With DFT-PBEsol, we obtain for Sn6Te3Se2 in C2/m (remark: doubtful: the cell and its end members may not have kept one structure) an energy of mixing from Sn6Se5 and Sn6Te5 in the C2/m structure of -3.083 meV/atom.